formula & theory & volume [Å³/atom] \\
\hline
Zr$_2$InN MAX phase & BEEF-vdW & 17.8 \\